{"compound": "Al2O3", "space_group": "Pbcn", "system": "P substituting for O (site 1 of 2), 1 in 24", "method": "SCAN+rVV10", "calculated max. energy gap near EF [eV]": 2.503, "calculated energy of the lowest unoccupied state relative to the highest occupied state [eV]": 0.986, "measured": "undoped Al2O3 (phase not stated): band gap 8.8 eV"}